{"compound": "beta-Ga2O3", "space_group": "C2/m", "system": "Sc at the Ga position (ScGa), charge state 0, at the Ga site coordinated by 6 O at 1.94–2.07 Å", "method": "r²SCAN", "remark": "such values missed their lab check, which had only other elements", "initial-state Ga 2p binding-energy shift from the perfect crystal (mean over 2 atoms 3.1 Å from the defect's centre) [eV]": -0.01, "initial-state Ga 2p binding-energy shift from the perfect crystal (mean over 2 atoms 3.2 Å from the defect's centre) [eV]": -0.02, "initial-state Ga 2p binding-energy shift from the perfect crystal (mean over 3 atoms 3.3 Å from the defect's centre) [eV]": 0.00, "initial-state Ga 2p binding-energy shift from the perfect crystal (one atom 3.4 Å from the defect's centre) [eV]": -0.02, "initial-state Ga 2p binding-energy shift from the perfect crystal (one atom 4.6 Å from the defect's centre) [eV]": 0.04}